Calculated properties

TiSi2C3(010) surface (Imm2), film thickness 9.6 Å / PET-OMat-S+D3(BJ) (machine-learned potential) / E_surf: 2.57 J m⁻²
HfTiNbN3(11-20) surface (P3m1), film thickness 9.3 Å / BEEF-vdW (remark: doubtful: it includes the strain energy of another functional's geometry) / E_surf: 2.43 J m⁻²